{"compound": "amorphous Si3N4 with 4.3 NH2 and 4.3 NH per nm²", "system": "etch step (*N)3SiF + HF(g) + HF(g) → (*N)2SiF2 + *NH + HF(g) (HF breaking the Si-N back bond, with a second HF as the proton's relay), at the Si that starts bonded to F at 1.61, N at 1.74, N at 1.74 and N at 1.75 Å, whose 1.74 Å bond breaks, 1.16 nm² cell", "method": "rev-vdW-DF2//r2SCAN+rVV10", "remark": "r2SCAN+rVV10 missed its lab check on barriers; a barrierless path may exist; a higher saddle may lie on the way; a lower path may exist; a proton is already shared or passed in the adsorbed state; its edge-sharing tetrahedra may be unusually reactive; one patch of a glass that a learned potential made; one site of one small amorphous model; the surface is metastable, as it has a lower form", "intrinsic activation barrier (referenced to the adsorbed reactants) [eV]": 2.19}
{"compound": "bare GaN(10-10)", "system": "N atom (bonded to H and 2 C, and to Ga of the surface; donating an H bond to N) of intact adsorbed HNMe2, coverage 1.01 per nm²", "method": "PBEsol ΔSCF on r2SCAN+rVV10 geometries", "remark": "its lab check passed, but had no case like this", "N 1s core ionization energy (relative to the vacuum level of the surface with no adsorbate, calibrated using one experimental peak) [eV]": 405.39, "N 1s core-level shift with respect to the substrate line [eV]": 3.31}
{"compound": "α-quartz GeO2", "space_group": "P3121", "system": "interstitial H next to interstitial H, charge +1, spin 1/2, about C1 symmetry, nucleus: Ge with 4 O at 1.74 to 2.19 Å, with the most spin", "method": "PBEsol on HSE06 geometries", "remark": "this charge is never the stable one; the isotropic part lacks core polarization", "isotropic hyperfine coupling A_iso of the ⁷³Ge nucleus [MHz]": -800, "anisotropic ⁷³Ge hyperfine coupling constant b (A∥ = a + 2b) [MHz]": -11.3}
{"compound": "(100)-oriented cubic Ir3Ta surface", "space_group": "Pm-3m", "system": "L12 structure, 15.6 Å slab, relaxed in the 1×1 cell, cut between atomic planes 1.95 Å apart, with Ir and Ta outermost on one side and Ir on the other", "method": "r2SCAN", "work function Φ (on the side cut with Ir and Ta outermost) [eV]": 5.08, "work function Φ (on the side cut with Ir outermost) [eV]": 4.97}
{"compound": "bilayer of SnSSe (Se-Sn-S from the bottom) on SnSSe (S-Sn-Se from the bottom) in AbC AbC stacking", "system": "sites lettered from the bottom, anions in capitals", "method": "r2SCAN+rVV10", "remark": "not checked against measurements", "distance from the top atomic plane of the lower layer to the bottom atomic plane of the upper layer [angstrom]": 3.189, "rigid-layer shear mode frequency [1/cm]": 16.4, "rigid-layer breathing mode frequency [1/cm]": 28.2}
{"compound": "a Si dangling bond (backed by three O) near the interface of SiO2 on Si0.5Ge0.5(001) strained to Si", "system": "3.6 Å into the amorphous SiO2 from interface 2, total charge 0, reaction: Si-F + H2O → Si-OH + HF", "method": "RPBE + transition-state theory with a kT/h prefactor", "remark": "one path at one site in one model; the products have a lower arrangement; not checked against measurements", "common logarithm of the zero-point-corrected back-reaction rate in s⁻¹ at 125 °C": 8.2, "common logarithm of the zero-point-corrected back-reaction rate in s⁻¹ at 400 °C": 10.4}
{"compound": "initially clean Al(111) with 3.6 Cl atoms added per nm²", "system": "recoil ejection of AlCl from the surface, kick along the outward normal to the group fragment of 1 Al and 1 Cl as a whole, which has 2 Al-Al and 2 Al-Cl bonds to the surface and whose Al lies 1.65 Å below the highest atom, 0.83 nm² cell at 0 K, one trajectory after a recoil of 2.249 eV, the departing fragment being the kicked atoms with any ligands that hung on them, less any that have broken away", "method": "r2SCAN molecular dynamics", "sum of the atomic-sphere magnetic moments of the departing fragment at 21.87 fs [μB]": 0.00, "sum of the atomic-sphere magnetic moments of the departing fragment at 44.15 fs [μB]": 0.00, "sum of the atomic-sphere magnetic moments of the departing fragment at 102.58 fs [μB]": 0.00, "sum of the atomic-sphere magnetic moments of the departing fragment at 231.14 fs [μB]": 0.00}
{"compound": "cubic SrTiO3 (Pm-3m) containing 6.2×10²⁰ cm⁻³ substitutional Nb on Ti sites (3.7% site fraction)", "system": "periodic array of neutral dopants, at the undoped r2SCAN lattice, site symmetry m-3m", "method": "r2SCAN", "remark": "not checked against measurements; forms that distort the whole host were lower", "mean bond distance between the niobium atom and its first neighbours [angstrom]": 1.963, "Nb offset from the regular lattice position [angstrom]": 0.00, "average distance from the original host atom to its nearest neighbors before substitution [angstrom]": 1.953}
{"compound": "an intermediate of the gas-phase insertion BCl3 + GeH2 → BCl2GeH2Cl", "system": "singlet, with both the old and the new bonds, off the path", "method": "PW6B95-D3(BJ)//ωB97X-D3(BJ)", "remark": "not checked against measurements", "enthalpy minus the summed enthalpies of the isolated reactants, all at 298 K [kJ/mol]": -80.8}
{"compound": "hexagonal SiC", "space_group": "P63mc", "system": "scandium on the silicon sublattice at the Si core of a basal 90° Shockley partial, 4H polytype, Burgers vector 1/3⟨1-100⟩, line along ⟨11-20⟩, glide plane (0001), core structure: glide set, with the single-period reconstruction, one defect per 12.3 Å of line", "method": "r2SCAN", "remark": "this method missed its lab check in Si; the clean core has a lower form, which was corrected for", "defect–dislocation interaction energy at EF = Eg/2 above the VBM, attraction counted as positive, charge 0 at the core and -1 in bulk [eV]": 1.34, "segregation energy to the dislocation for charge state 0, sign chosen so that positive means attraction [eV]": 2.41, "segregation energy to the dislocation for charge state -1, sign chosen so that positive means attraction [eV]": 1.26}
{"compound": "ZnInGaO4", "space_group": "R3m", "system": "Co on In's site, ordered model, charge +1, 1 unpaired electron", "method": "r2SCAN", "Co off-centering distance d_off [angstrom]": 0.01}
{"compound": "fluorinated monoclinic HfO2(-111) with a surface F density of 18.3 × 10¹⁴ cm⁻²", "system": "C atom (bonded to 2 H, N and C; C-N 1.46 Å, C-C 1.53 Å; one of 3 alike) of intact adsorbed Hf(NEtMe)4, coverage 0.76 per nm²", "method": "r2SCAN ΔSCF on r2SCAN+rVV10 geometries", "remark": "not checked against measurements; the surface is metastable, as it has a lower form; a bond of the surface opens", "C 1s binding energy shift relative to C bonded to 2 H, N and C in gas-phase Hf(NEtMe)4 [eV]": 0.84, "initial-state contribution to the C 1s core-level shift relative to C bonded to 2 H, N and C in gaseous Hf(NEtMe)4 [eV]": 1.55, "C 1s final-state shift ΔEfs, referenced to C bonded to 2 H, N and C in the free Hf(NEtMe)4 molecule [eV]": -0.71}
{"compound": "a regular Si-Si bond with added H and OH near the interface of SiO2 on Si(001) (model 3)", "system": "1.6 Å into the Si from interface 1", "method": "r2SCAN", "remark": "one site in one model; a metastable level in HSE06; a lower structure may be missing; its rebonding leaves an atom further out short of a bond; its depth differs with its charge; the same calculation in HSE06 missed its lab check", "ε(+2/+1) − E_VBM, Si [eV]": 0.08}
{"compound": "w-AlN", "system": "substitutional Ti on the Al site (Ti_Al), net spin 0 μB at charge +1 and 1 μB at charge 0", "method": "HSE06", "remark": "such values missed their lab check", "PL band width W(0 K) for electron capture by the +1 state [eV]": 0.63, "emission FWHM at 0 K for hole capture in charge state 0 [eV]": 0.62}
{"compound": "tetragonal ordered In0.5Al0.5P", "space_group": "P-4m2", "system": "substitutional Na on the In site (Na_In)", "method": "DD-RSH-CAM", "remark": "a charge may not be stable", "acceptor ionization energy (1−/0) [eV]": 0.59, "trap depth Ec − Et (1−/0) [eV]": 1.79}
{"compound": "bilayer model 2 of a-SiO2 on top of a-InGaZnO4", "system": "O vacancy with added 2 F (charge 0; 1.8 Å into the amorphous SiO2 from the interface; nearest its centre are F at 1.0 Å, Si at 1.6 Å and F at 1.8 Å) in a stack", "method": "PBEsol on HSE06 geometries", "remark": "atoms' shifts narrowly missed their lab check; one small model of the interface", "initial-state O 1s binding energy shift due to the defect, for a single atom 3.5 Å from the defect centre [eV]": -0.02, "initial-state O 1s binding energy shift due to the defect, for a single atom 3.6 Å from the defect centre [eV]": 0.04, "initial-state ΔBE(O 1s) due to the defect (single atom, 3rd highest ΔBE of 3 site types 3.8 Å from defect center) [eV]": -0.42, "defect-induced O 1s BE shift without final-state effects (one atom 3.8 Å from the defect center, 2nd highest signed value of the 3 site types there) [eV]": -0.03, "defect-induced initial-state O 1s binding-energy shift for one atom 3.8 Å from the defect center (highest value among 3 site types at that distance) [eV]": 0.55, "initial-state In 3d binding energy shift due to the defect, for a single atom 4.4 Å from the defect centre [eV]": 0.28}
{"compound": "indiffusion of atomic fluorine at the nickel/silicon-terminated NiSi(111) surface", "system": "axes b < a < c, the most weakly bound atom of an adsorbed layer of 10.4 F atoms/nm² (8 per cell), with the others left on the surface, from its most stable site up to 2.15 Å deep to that 2.15 to 4.3 Å deep", "method": "BEEF-vdW on rescaled rev-vdW-DF2 geometries", "remark": "not checked against measurements; metastable, as a structure with another adatom moved lies lower; the saddle leads to a state with a displaced host atom; not the effective barrier, as the route passes a lower minimum that would trap the atom", "energy of the saddle point relative to the starting site, without zero-point energy [eV]": 0.25}
{"compound": "H2O* → OH* + H* on Ru(0001) precovered with 1.3 cod nm⁻²", "system": "1.59 nm² cell, cod: 1,5-cyclooctadiene", "method": "RPBE//rev-vdW-DF2", "barrier height from the adsorbed reactant to the transition state [eV]": 0.73, "activation energy of the reverse reaction from the separately adsorbed products [eV]": 1.01}
{"compound": "interstitial H in non-crystalline In-Si oxide of metal ratio In:Si = 5:1", "system": "155-atom sample no. 4, Fermi level at the conduction band minimum, against ½H2", "method": "HSE06 (relaxed in HSE06)", "remark": "a learned potential made the glass; the activation energy is too high, to judge by measurements on In-Ga-Zn oxides", "E_f + Em (lowest formation energy, long-range migration barrier), q = +1 [eV]": 0.10}
{"compound": "amorphous oxide of Ga and Zn in the atomic ratio 1:1", "system": "hydroxyl's O at interstitial H (charge +1)", "method": "r2SCAN with half a core hole", "remark": "such values missed their lab check; a learned potential made the glass; some sites include a lasting rearrangement of the glass", "spectral center of mass of the oxygen K-edge XAS within 528–548 eV, after 1 eV broadening and alignment to the measured ZnO peak, mean over the 6 oxygen sites 2-fold coordinated by gallium [eV]": 540.53, "normalized first moment of the O K-edge XAS (528 to 548 eV, 1 eV broadening, aligned to the measured ZnO peak), averaged across the 12 sites with bonds to 1 Ga and 1 Zn [eV]": 540.33, "normalized first moment of the O K-edge XAS (528 to 548 eV, 1 eV broadening, aligned to the measured ZnO peak), averaged across the 9 sites with bonds to 1 Ga and 2 Zn [eV]": 540.30, "spectral center of mass of the oxygen K-edge XAS within 528–548 eV, after 1 eV broadening and alignment to the measured ZnO peak, mean over the 5 oxygen sites 3-fold coordinated by zinc [eV]": 539.99, "shift in the O K-edge absorption threshold from that of the same atom with no defect, average of 32 sites [eV]": 1.92, "defect-induced shift of the O K-edge XAS onset for the same atom (lowest of 32 sites) [eV]": 1.08}
{"compound": "reaction Rh(C2H4)2(Cp)* + O* → Rh(C2H4)2* + cyclo[CH(O)CHCHCHCH]* on Rh(111) precovered with 5.1 O per nm²", "system": "1.57 nm² cell", "method": "RPBE//rev-vdW-DF2", "remark": "only an estimate, as no saddle converged", "activation energy relative to the separately adsorbed reactants [eV]": 1.57}
{"compound": "Zn2SnO4 (P4122) with Ce on 6.25% of the Zn sites (1.5×10²¹ cm⁻³)", "system": "periodic array of neutral dopants, site beside 4 O, at the undoped r2SCAN lattice, site symmetry 2, no spin-orbit coupling", "method": "LAK on r2SCAN geometries", "remark": "not checked against measurements", "mean energy of the third-lowest majority-spin Ce f level in the conduction band (above the valence band edge) [eV]": 5.27, "bottom of the third-lowest majority-spin Ce f level in the conduction band (above the valence band edge) [eV]": 4.85, "top of the third-lowest majority-spin Ce f level in the conduction band (above the valence band edge) [eV]": 5.49, "filling of the third-lowest majority-spin Ce f level in the conduction band [%]": 0.0, "share on Ce of the third-lowest majority-spin Ce f level in the conduction band [%]": 81}
{"compound": "orthorhombic Mo2C", "space_group": "Pbcn", "system": "Cl at an interstitial site (Cl_i), most stable site, Cl next to 6 Mo and 3 C, host C displaced off the lattice sites", "method": "r2SCAN", "minimum Cl-Mo distance [angstrom]": 2.26, "minimum Cl-C distance [angstrom]": 2.85, "distance from Cl to the nearest occupied ideal Mo lattice site [angstrom]": 1.67, "distance from Cl to the nearest C vacancy [angstrom]": 1.8}
{"compound": "zinc-blende GaP", "space_group": "F-43m", "system": "Cd on Ga's site next to Cd on Ga's site, charge -1, spin 1/2, about C2v symmetry, nucleus: Cd with 4 P at 2.48 to 2.52 Å, part of the defect, 2.52 Å from the atom with the most spin, mean of 2 alike", "method": "DD-PBE0 on HSE06 geometries", "remark": "the isotropic part lacks core polarization", "isotropic hyperfine parameter a(¹¹¹Cd) [MHz]": 97.3, "anisotropic ¹¹¹Cd hyperfine coupling constant b (A∥ = a + 2b) [MHz]": -23.7}
{"compound": "H2(ads) → 2 H(ads) on Si-terminated NiSi2(111), Cl precoverage 7.8 nm⁻²", "system": "1.15 nm² cell", "method": "harmonic transition-state theory on RPBE//rev-vdW-DF2", "remark": "a stray imaginary mode, so a lower structure may lie near; DFT didn't follow the whole path", "decadic logarithm of the forward rate coefficient in s⁻¹ at 200 °C": -4.5, "decadic logarithm of the forward rate coefficient in s⁻¹ at 300 °C": -1.8, "decadic logarithm of the forward rate coefficient in s⁻¹ at 400 °C": 0.1, "log10 of the reverse reaction rate per site in s⁻¹ at unit coverages and 300 °C": 6.7, "log10 of the probability of reaction per impinging gas molecule at 300 °C, provided the layer does not block it": -13.7}
{"compound": "amorphous oxide with a metal composition of In:Ga:Zn = 2:1:3", "system": "In atom (bonded to 6 O at 2.07 to 2.34 Å), defect-free, quenched sample 7", "method": "HSE06 on r2SCAN geometries", "remark": "such values missed their lab check, which had only other elements; a learned potential made the glass; the sign means little, as η is near 1", "¹¹⁵In NQCC (C_Q) [MHz]": 220}
{"compound": "tetragonal TiO2", "space_group": "I41/amd", "system": "anatase structure, in tension along [110], other stresses relaxed", "method": "r2SCAN", "remark": "past the first instability in r2SCAN", "min. Ti-O distance at max. stress (neighbors defined at zero strain) [angstrom]": 1.83, "max. Ti-O interatomic distance at max. stress (zero-strain neighbor list) [angstrom]": 2.29}
{"compound": "amorphous oxide of Ga and Zn in the atomic ratio 1:5", "system": "Zn atom (bonded to 4 O at 1.93 to 2.01 Å), defect-free, quenched sample 3", "method": "r2SCAN", "remark": "such values missed their lab check; a learned potential made the glass", "⁶⁷Zn quadrupolar coupling constant C_Q [MHz]": 15.5, "electric field gradient asymmetry parameter": 0.38}
{"compound": "α-cristobalite SiO2(101) with 4.9 single silanols per nm²", "system": "band of the rock of CH3 bonded to C (mixed with the C-C stretch of CH3 bonded to C; 2 modes per cell) at the reacting site before the step O-Ru(EtCp)* + N2H4 → O-Ru(NHNH2)* + EtCpH (earlier: Ru(EtCp)(dmpd) binds at O-H and loses dmpd as Hdmpd; dmpd = 2,4-dimethylpentadienyl), 1.6 nm² cell", "method": "rev-vdW-DF2", "remark": "such values missed their lab check in r2SCAN+rVV10", "intensity-weighted mean harmonic frequency [1/cm]": 1058}
{"compound": "diamond cubic Si", "system": "As–Si complex (As_Si–Si_i), net spin 1 μB at charge +2 and 0 μB at charge +1, in a metastable form at charge +1", "method": "HSE06", "remark": "one charge is never the lowest (negative U); it has rearranged away from the named sites; the pair isn't bound at some charges", "ΔQ in the one-dimensional configuration coordinate diagram (+2/+1) [amu^½ Å]": 2.62, "largest atom displacement on changing charge state, +2/+1 [angstrom]": 0.47}
{"compound": "O3≡Ge• dangling bond near the GeO2/Ge(001) interface", "system": "3.7 Å into the amorphous GeO2 from interface 2, total charge 0, reaction: Ge-H + HCl → Ge-Cl + H2", "method": "HISS + transition-state theory with a kT/h prefactor", "remark": "one path at one site in one model; not checked against measurements", "common logarithm of the zero-point-corrected back-reaction rate in s⁻¹ at 125 °C": -15.9, "common logarithm of the zero-point-corrected back-reaction rate in s⁻¹ at 400 °C": -3.9}
{"compound": "ZnO, layered hexagonal, buckling suppressed by constraint, cation-site dopants Li (4.17%) and Y (4.17%)", "system": "stress-free, one quasi-random Zn44Li2Y2O48 cell", "method": "r2SCAN+rVV10", "remark": "not checked against measurements", "energy relative to the wurtzite phase [meV per formula unit]": 86.8}